Computed values

Mg2Pb5Se7 (P-1), neutral Se vacancy (site 1 of 4), 28-atom cell
functional: HISS+SOC
calculated largest spacing between adjacent energy levels near the Fermi level: 0.459 eV
calculated gap between the highest occupied and lowest unoccupied levels: 0.459 eV